olivine-type Mn<sub>2</sub>SiSe<sub>4</sub> / r2SCAN+rVV10 / density 4.78 g/cm3 / atomization energy per atom 3.97 eV/atom [experiment: density = 4.66 g/cm³ (orthorhombic, X-ray density)]
Co<sub>6</sub>Ni<sub>4</sub>Pd<sub>3</sub>Cu<sub>11</sub> (space group P2/m) / r2SCAN meta-GGA / density 9.58 g/cm3 / ΔE vs. competing phases 62 meV per atom / atomization energy per atom 4.25 eV/atom / electronic DOS g(E<sub>F</sub>) 0.63 per eV per atom
iron(II,III) oxide (Fe<sub>3</sub>O<sub>4</sub>) (space group C2/m) / r2SCAN+U / density 5.01 g/cm3 / ΔE vs. competing phases 32 meV per atom [experiment: Fe3O4 (cubic, Fd-3m): density = 5180 kg/m³ (293 K)]
defect chalcopyrite mercury thiogallate / r2SCAN meta-GGA / density 4.87 g/cm3 / ΔE vs. competing phases -27 meV per atom / atomization energy per atom 3.22 eV/atom [experiment: density = 5 g/cm³ (defect chalcopyrite)]